DFT results

compound & space group & theory & remark & calculated energy separation between the highest filled and lowest empty states [eV] \\
\hline
CdHg2SeTe2 & C2 & vdW-DF3-opt2 & doubtful: the k-points may have missed a band edge, or a crossing of bands & 0.023 \\